DFT results

- LaC9 [P-62m]: r2SCAN+rVV10 bulk modulus B_0 142 GPa
- Sr3TaF11 [Cmcm, No. 63]: r2SCAN+rVV10 volume 12.5 A^3/atom
- Rb2ScHfO3N [Pmm2, No. 25]: r2SCAN+rVV10 volumetric mass density 6.36 g/cm^3, energy relative to competing phases 65 meV/atom, atomisation energy per atom 5.80 eV atom⁻¹
- ordered In2Te0.5Se2.5 [Imma, No. 74], Cu in an interstitial position (Cu_i): r2SCAN+rVV10 binding energy E_b of one inserted Cu atom -0.08 eV, volume occupied by a single inserted Cu atom 4.4 Å³, change in total magnetization of the cell upon insertion of one Cu atom 0.00 μB
- α′-P4Se3 [Pnma], (210) surface: r2SCAN+rVV10 specific surface energy 0.14 J m⁻²
- SrSnAs2 [R-3m, No. 166]: r2SCAN volume 26.5 A^3/atom
- Zn2AlVN4 [I-4]: r2SCAN volumetric mass density 4.93 g/cm^3, atomisation energy per atom 4.64 eV atom⁻¹
- Nb2S [P4/nmm]: HSE06 calculated band gap 0.00 eV
- La2Ta2O7Cl2 [C2/m, No. 12]: r2SCAN volumetric mass density 6.43 g/cm^3, energy relative to competing phases 53 meV/atom, atomisation energy per atom 6.82 eV atom⁻¹
- Ba6AgS5 [P-3m1, No. 164]: r2SCAN+rVV10 volumetric mass density 4.51 g/cm^3, energy relative to competing phases 54 meV/atom, atomisation energy per atom 4.69 eV atom⁻¹, electronic density of states at the Fermi level N(E_F) 0.41 per eV per atom
- Pb3GeO5 [Pmc2_1, No. 26]: r2SCAN shallow-donor binding energy in the hydrogenic effective-mass approximation 13.4 meV, effective Bohr radius of a hydrogenic donor 24.5 Å, static dielectric constant for point-charge screening 22.0
- rutile (titania): r2SCAN+rVV10 volumetric mass density 4.28 g/cm^3, energy relative to competing phases 9 meV/atom, atomisation energy per atom 6.91 eV atom⁻¹ [experimental value: density = 4.26 g/cm³ (rutile, white pigment), cohesive energy = 6.63 eV per atom (rutile)]
- Y7CdF23 [Pm, No. 6]: r2SCAN volume 12.5 A^3/atom
- Na3GeTeSe2 [P21/c]: r2SCAN+rVV10 heat of formation -0.93 eV atom⁻¹
- WB3 (tungsten triboride) [P-6m2, No. 187], (10-10)-oriented surface: r2SCAN specific surface energy 3.25 J m⁻²
- (100) La4Si4O13 surface [P-1, No. 2]: r2SCAN valence band maximum below the vacuum level 6.07 eV
- Ba3O2(O2) [I4/mmm, No. 139], (001)-oriented surface: r2SCAN specific surface energy 0.29 J m⁻²
- CsSc4O2N3 [R-3m, No. 166]: r2SCAN+rVV10 calculated smallest direct gap 1.90 eV
- (031) SrV2O5 surface [Pmmn, No. 59]: r2SCAN specific surface energy 0.99 J m⁻²
- Rb2Li2HfTe4 [C222], (010) surface: r2SCAN+rVV10 (remark: may be polar) specific surface energy 0.72 J m⁻²
- La3InO6 [Cmc2_1, No. 36]: HSE06 calculated band gap 4.28 eV
- LaLuO3 (lanthanum lutetium oxide) [Pnma, No. 62]: r2SCAN bulk modulus B_0 155 GPa
- LaY6MoSi8O28 [P1]: HSE06 calculated band gap 4.10 eV
- Mg2MoB4 [R-3m]: LDA heat of formation -0.24 eV atom⁻¹